{"formula": "4H-SiC(000-1) surface with every top-layer C capped by one H, after 9.2 H per nm² are exchanged for F", "case": "surface area of 0.98 nm² per cell", "xc": "r²SCAN+rVV10", "remark": "a rebuilt layer, which a real surface needn't reach; from a provisional projection; on the hexagonally stacked one of this polytype's two terraces; this coverage is unstable against its neighbours, or a lower structure was missed", "bond-averaged F-Si ICOHP for added F atoms with Si coordination number 1 [eV]": -8.98, "mean F-Si bond order (ICOBI) for added F bonded to 1 Si": 0.68}